DFT results

| Crystal | Case | Theory | Remark | Result |
|---|---|---|---|---|
| reaction Ir(C2H4)2(acac)* → Ir(CH3C(O)CC(CH3)O)(C2H4)2* + H* on Ir(211) precovered with 4.4 Al per nm² | 1.82 nm² cell, acac: acetylacetonate | optB88-vdW//rev-vdW-DF2 | the same calculation in rev-vdW-DF2 missed its lab check on clean surfaces' barriers; an adsorbed state may be short-lived; the barrier may be far too high, as the path may not begin at the reactant's lowest pose | activation barrier from the adsorbed reactant 0.55 eV |
| surface step AlH(dmap)* → AlH* + dmap* on the Ni(111) surface | dmap: 1-dimethylamino-2-propoxide | optB88-vdW//rev-vdW-DF2 | the same calculation in rev-vdW-DF2 missed its lab check; DFT didn't follow the whole path | activation barrier from the adsorbed reactant 0.40 eV |
| the reaction Ru(acac)2(CO)2* → Ru(acac)(CO)2* + acac* on Ru(0001) precovered with 23.9 B per nm² | 1.59 nm² cell, acac: acetylacetonate | r2SCAN+rVV10//rev-vdW-DF2 | the same calculation in rev-vdW-DF2 missed its lab check on clean surfaces' barriers; the surface itself rearranges; the search may have missed a lower arrangement of the layer; only an estimate, as no saddle converged | activation barrier from the adsorbed reactant 1.98 eV; energy of the transition state relative to the gas-phase reactant -0.11 eV |
| CH3CH(CH3)OH* → CH3CH(CH3)O* + H* on Rh(111) precovered with 3.0 PF3/nm² | 1.01 nm² cell | r2SCAN+rVV10//rev-vdW-DF2 | the same calculation in rev-vdW-DF2 missed its lab check on clean surfaces' barriers; the slab's lower magnetic state isn't used | activation barrier from the adsorbed reactant 0.92 eV; energy of the transition state less that on the clean surface, both relative to the gas -0.07 eV |
| the reaction Si2Cl6* → 2 SiCl3* on Si-terminated CoSi2(111) precovered with 3.6 CO per nm² | 1.12 nm² cell | rev-vdW-DF2 | this method missed its lab check on clean surfaces' barriers; only an estimate, as no saddle converged | activation barrier from the adsorbed reactant 1.00 eV; energy of the transition state relative to the gas-phase reactant 0.39 eV |
| reaction MoCp(CO)2(NO)* → Mo(CO)2(NO)* + (Cp)* on Mo(110) precovered with 6.8 O per nm² | 1.75 nm² cell | r2SCAN+rVV10//rev-vdW-DF2 | the same calculation in rev-vdW-DF2 missed its lab check on clean surfaces' barriers; an adsorbed state may be short-lived; DFT didn't follow the whole path; the saddle is mainly another motion than the bond's breaking | activation barrier from the adsorbed reactant 3.64 eV |
| C2H5* → CH3* + CH2* on Al-terminated NiAl(100) | - | r2SCAN+rVV10//rev-vdW-DF2 | the same calculation in rev-vdW-DF2 missed its lab check | activation barrier from the adsorbed reactant 1.81 eV |
| H transfer to the surface (SiH3N(CH3)2* → SiH2N(CH3)2* + H*) on the Si-terminated Mo3Si(110) slab with a preadsorbed O layer of 16.3 atoms nm⁻² | 1.35 nm² cell | RPBE//rev-vdW-DF2 | the surface itself rearranges; the layer rearranges into a lower form than its reference; it may split as it lands; counts from the reactant's rearranged layer; the top may be too high, as its layer is in a higher form than the reactant's; the search may have missed a lower arrangement of the layer; may include a further rebuilding of the surface | activation barrier from the adsorbed reactant 1.44 eV |
| reaction Cu(hfac)(cod)* → Cu(CF3C(O)CC(CF3)O)(cod)* + H* on Al-terminated θ-CuAl2(001) precovered with 1.6 CH3CH(CH2)CH3 per nm² | 1.83 nm² cell, cod: 1,5-cyclooctadiene, hfac: hexafluoroacetylacetonate | RPBE//rev-vdW-DF2 | the surface itself rearranges; an adsorbed state may be short-lived; it may split as it lands; the layer has a lower arrangement that the search missed; the layer rearranges into a lower form than its reference | activation barrier from the adsorbed reactant 2.02 eV |
| dissociation of adsorbed cyclo[CH(SiI3)CHCHCHCH] into adsorbed Cp and SiI3 on the Si-terminated (10-11) surface of hexagonal MoSi2 | - | RPBE//rev-vdW-DF2 | - | activation barrier from the adsorbed reactant 1.29 eV; energy of the transition state relative to the gas-phase reactant 1.19 eV |
| reaction Ni(CH2CHCH2)(Cp)* → Ni(CH2CHCH2)* + (Cp)* on Ni-terminated δ-Ni2Si(100) (axes b < a < c) precovered with 7.6 H per nm² | 1.05 nm² cell | r2SCAN+rVV10//rev-vdW-DF2 | the same calculation in rev-vdW-DF2 missed its lab check on clean surfaces' barriers; the layer rearranges into a higher form than its reference, and a lower one may exist; an adsorbate's ring lies on the surface, and has nearly left its metal | activation barrier from the adsorbed reactant 0.13 eV |
| the reaction SiH3Cl* → SiH2Cl* + H* on Co/Si-terminated CoSi(100) precovered with 2.6 acac per nm² | 1.56 nm² cell, acac: acetylacetonate | optB88-vdW//rev-vdW-DF2 | the same calculation in rev-vdW-DF2 missed its lab check on clean surfaces' barriers; the barrier may be too high, as the path starts above the reactants' lowest state | activation barrier from the adsorbed reactant 0.47 eV; reverse activation barrier from the separately adsorbed products 0.79 eV; energy of the transition state relative to the gas-phase reactant -0.10 eV |
| surface reaction SiH3CH3(ads) → SiH2CH3(ads) + H(ads) on Ni/Si-terminated NiSi(111) initially covered with CO at 8.6 per nm² | 1.16 nm² cell | rev-vdW-DF2 | this method missed its lab check on clean surfaces' barriers; the surface itself rearranges | activation barrier from the adsorbed reactant 0.97 eV; energy of the transition state relative to the gas-phase reactant 0.62 eV; energy of the transition state less that on the clean surface, both relative to the gas 0.82 eV |
| reaction Ti(CH3)* → Ti* + CH3* on Si/Ti-terminated C54-TiSi2(131) (axes a < b < c) | - | rev-vdW-DF2 | this method missed its lab check | activation barrier from the adsorbed reactant 0.81 eV |
| surface step CpAlH2(a) → CpAlH(a) + H(a) on a CoAl(110) slab terminated by both Al and Co | - | RPBE//rev-vdW-DF2 | an adsorbate's ring lies on the surface, and has nearly left its metal | activation barrier from the adsorbed reactant 0.04 eV |
| reaction Ru(CO)5* → Ru(CO)4* + CO* on Al-terminated RuAl(100) whose surface already holds 5.0 C2H5 per nm² | 1.61 nm² cell | optB88-vdW//rev-vdW-DF2 | the same calculation in rev-vdW-DF2 missed its lab check on clean surfaces' barriers | activation barrier from the adsorbed reactant 1.22 eV; energy of the transition state relative to the gas-phase reactant 0.47 eV; energy of the transition state less that on the clean surface, both relative to the gas 2.49 eV |
| reaction Si2Cl6* → SiCl2SiCl3* + Cl* on Si-terminated PtSi(011) (axes b < a < c) precovered with 17.7 Pt per nm² | 1.58 nm² cell | optB88-vdW//rev-vdW-DF2 | the same calculation in rev-vdW-DF2 missed its lab check on clean surfaces' barriers | activation barrier from the adsorbed reactant 0.15 eV; energy of the transition state relative to the gas-phase reactant -0.78 eV |
| AlH(CH3)Cl* → AlHCl* + CH3* on Al-terminated Ni2Al3(10-11) | - | RPBE//rev-vdW-DF2 | - | activation barrier from the adsorbed reactant 1.03 eV; energy of the transition state relative to the gas-phase reactant -0.70 eV |
| the reaction AlI3* → AlI2* + I* on Al-terminated Al3Ti(110) precovered with 3.6 CH3CH(CH3)O per nm² | 1.4 nm² cell | RPBE//rev-vdW-DF2 | the layer rearranges into a higher form than its reference, and a lower one may exist; an adsorbed state may be short-lived; it may split as it lands; the saddle has no imaginary mode on a rigid slab; the reactant is unbound in this method, so this means little; the top lies below the separated reactants or products | activation barrier from the adsorbed reactant -0.16 eV |
| reaction Ni(CH2CHCH2)(Cp)* → Ni(CH2CCH2)(Cp)* + H* on Si-terminated NiSi2(111) precovered with 2.6 N(CH3)2 per nm² | 1.15 nm² cell | RPBE//rev-vdW-DF2 | the reactant is unbound in this method, so this means little | activation barrier from the adsorbed reactant 1.68 eV |
| CH3CHCHC* → CH2CHCHC* + H* on Al/Cu-terminated η2-CuAl(001) (axes b < c < a) | - | r2SCAN+rVV10//rev-vdW-DF2 | the same calculation in rev-vdW-DF2 missed its lab check | activation barrier from the adsorbed reactant 1.17 eV |
| reaction Mo(Cp)* → Mo(cyclo[CCHCHCHCH])* + H* on Si-terminated Mo5Si3(110) | - | rev-vdW-DF2 | this method missed its lab check | activation barrier from the adsorbed reactant 1.45 eV |